Crystal & Space group & System & Theory & Remark & Surface energy [J/m²] \\
\hline
BiSn$_{3}$Te$_{2}$ & P$\bar{3}$m1 & (10$\bar{1}$2) slab & r2SCAN+rVV10 & - & 0.37 \\
Pt$_{2}$TiO$_{6}$ & P321 & (02$\bar{2}$1) slab & r2SCAN+U & may be polar & 1.76 \\
WRh & P4/mmm & (001) slab & r2SCAN meta-GGA & - & 3.21 \\
Cs2(NO3)Cl & Pnma & (101) surface & r2SCAN+rVV10 & - & 0.25 \\
WP & P-6m2 & (11-22) surface & r2SCAN meta-GGA & - & 2.07 \\
Fe$_{3}$Rh & I4/mmm & (211) slab & r2SCAN meta-GGA & - & 2.56 \\
CsRbMgCd$_{2}$Te$_{4}$ & Pbam & (011) slab & r2SCAN+rVV10 & - & 0.35 \\
CoPN2 & Fdd2 & (131) surface & r2SCAN meta-GGA & may be polar & 0.92 \\
SrZn2Sb2 & I4/mmm & (001) surface & r2SCAN+rVV10 & - & 0.48 \\
ordered Mg$_{0.5}$Hg$_{0.5}$SnP$_{2}$ & I$\bar{4}$ & (001) slab & r2SCAN+rVV10 & may be polar & 0.87 \\
PtSnSe & R3 & (11$\bar{2}$0) slab & r2SCAN+rVV10 & may be polar & 1.41 \\
Be$_{5}$CO$_{5}$ & Cm & (601) slab & r2SCAN meta-GGA & may be polar & 1.78 \\